* Lu$_{7}$CsSe$_{11}$ (space group Cmce): DFT-r2SCAN formation enthalpy -2.08 eV atom⁻¹